Computed values

GGA-PBEsol gives V3Zn [Pm-3m] (no spin) a mean atomic volume of 13.1 Å³/atom.